copper substituting for gallium near the interface of amorphous Al2O3 on amorphous InGa3Zn2O8, layer: amorphous InGa3Zn2O8, distance from interface 1: 0.4 Å, bonded atoms: 4 O; HSE06 (remark: one site in one model; this method missed its lab check); isotropic part of the 63Cu hyperfine tensor at the atom with the largest spin, charge state -1: -256.3 MHz
MnCl2(10-14), reaction Mn* + 2 Cl* + SMe2(g) → Mn vacancy + MnCl2(SMe2)(g) at a top Mn atom (originally bonded to 5 Cl), 1.58 nm² cell; HSE06-D3(BJ)//r2SCAN+rVV10 (remark: not checked against measurements); overall reaction energy, normalized per atom removed: 2.07 eV
polar orthorhombic HfO2 (space group Pca2_1) with 3.12% of the cations replaced by Sc and 3.12% by P, 0 GPa, one Hf30ScPO64 quasirandom supercell, spatially uniform +P to −P switching, tetragonal pathway; PBEsol (remark: the same calculation in r2SCAN+rVV10 missed its lab check; the tetragonal structure is distorted; real films switch at far lower fields); ideal coercive field from the steepest point of the switching energy profile, forward: 46.0 MV/cm; ideal coercive field from the steepest point of the switching energy profile, backward: 24.8 MV/cm
first transition state (TS1) in the aqueous reaction of F⁻ with SiH2(GeH3)-GeH3 (SiGe model cluster, Si-Ge scission), 4 further explicit waters, etchant at 1 mol/L, associative path; at this point: Si-F forms; ωB97M-V/SMD//B3LYP-D4; Wiberg bond index of the Si–Ge bond to the leaving group: 0.88; IAO-derived charge of the silicon center: 0.46 e; IAO charge on the leaving Ge: 0.10 e; WBI of the forming Si–F bond: 0.16
amorphous multicomponent oxide with In, Ga and Zn cations in a mole ratio of 4:2:3, O atom (neighbours In at 2.06 Å (which has 5 O), In at 2.15 Å (6 O), In at 2.25 Å (5 O)), no defects, quench #6, broadening = 1 eV, energy calibrated to expt. ZnO peak; r2SCAN with a full core hole (remark: such values missed their lab check; a learned potential made the glass); O K-edge absorption threshold (taken at a cross-section of 0.25 Mb): 530.96 eV; intensity-weighted mean energy of the O K-edge absorption (528–548 eV): 538.24 eV; 1st peak energy in O K-XANES (of 5 peaks): 532.9 eV; absorption peak position E_peak at the O K edge (peak 2 of 5): 536.3 eV; photon energy at the 3rd of 5 O K-edge absorption maxima: 541.9 eV; position of the 4th of 5 absorption peaks at the O K edge: 544.7 eV
Pt2Al3 [P-3m1, no. 164], freestanding [2-1-10]-oriented nanowire, 0.58 nm in diameter,, 7 atoms/cell, cell formula Al4Pt3; r2SCAN; N_broken/N_bulk for bonds no longer than 3.09 Å in the ideal cut: 39 %; fraction of atoms with CN < CN_bulk in the ideal bulk-truncated structure: 100 %
zinc-blende GaAs [F-43m, no. 216], tellurium–vacancy defect pair (TeAs–VGa), charge 0, spin 1, about C3v symmetry, nucleus: Ga with 4 As at 2.45 to 2.48 Å, 2.46 Å from the atom with the most spin, mean of 6 alike; r2SCAN on HSE06 geometries (remark: the ground state is unsure; probably depends on the cell's size; the isotropic part lacks core polarization; in a test radical the isotropic part was over 25% off the all-electron value); ⁶⁹Ga isotropic hyperfine coupling: -8.04 MHz; Ga-69 dipolar hyperfine constant A_dip (A∥ = A_iso + 2A_dip): 3.68 MHz
oxygen vacancy (V_O) close to the interface of gallium-terminated GaAs(001) with Al2O3, 0.1 Å into the amorphous Al2O3 from interface 2, the lower cation-terminated (001) face of GaAs against Al2O3, at a site bonded to 1 Al + 2 Ga, Fermi level at the VBM of GaAs, against O2 molecules; HSE06 (remark: one site in one model; a lower structure may be missing; not checked against measurements); ΔHf (q = +2): 3.68 eV